Simulation summary

crystal, symmetry, functional, bulk modulus [GPa]
LiAg7, Fm-3m, GFN1-xTB (tight binding), 95
tetragonal ordered GeZr0.5Hf0.5O3, "P4/mmm, no. 123", SevenNet-l3i5 (machine-learned potential), 161